When an O vacancy near the interface of amorphous Al₂O₃ on bixbyite In₂O₃(001) (in bixbyite In₂O₃, 2.4 Å from interface 1) is calculated with HISS (remark: one site in one model; the same calculation in HSE06 missed its lab check), the thermodynamic charge transition level ε(+2/0) above the valence-band maximum of bixbyite In₂O₃ is 3.45 eV.